First-principles data

Within BEEF-vdW, substitutional germanium on the thallium site in CaTl2O4 in Cmcm (1 in every 12 substituted) (remark: doubtful: it includes the strain energy of another functional's geometry) is found to have a substitutional energy of -2.36 eV.

Within r2SCAN, substitutional tungsten on the bismuth site in Pd3Bi2S2 in I2_13 (1 in every 8 substituted) is found to have a substitutional energy of 3.66 eV.

Within HSE06, Zn substituting for Au in Zr4AuSnC2 in P-6m2 (1 in 4) (remark: doubtful: it includes the strain energy of another functional's geometry) is found to have a substitutional energy of 0.42 eV.

Within optB88-vdW, substitutional chromium on the germanium site in thortveitite-type scandium digermanate in C2/m (1 in every 6 substituted) (remark: doubtful: it includes the strain energy of another functional's geometry) is found to have a substitutional energy of -1.29 eV.

Ni substituting for In in a sheet of InGaTe2 (1 in 9) was studied in vdW-DF-cx (remark: doubtful: it includes the strain energy of another functional's geometry), where its substitutional energy equals 2.03 eV.

Substitutional gallium on the cadmium site (site 3 of 3) in ordered Mg0.125Cd0.375Zn0.5O in Pm (1 in every 6 substituted) was studied in SevenNet-0 (machine-learned potential), where its substitutional energy equals -1.72 eV.

Substitutional rubidium on the barium site (7-fold site) in β-K2SO4-type dibarium silicate (1 in every 8 substituted) was studied in MACE-MPA-0+D3(BJ) (machine-learned potential), where its substitutional energy equals 3.72 eV.

Within r2SCAN, substitutional lithium on the copper site (site 2 of 2) in Cu3Sn in I4/mmm (1 in every 24 substituted) is found to have a substitutional energy of -0.60 eV.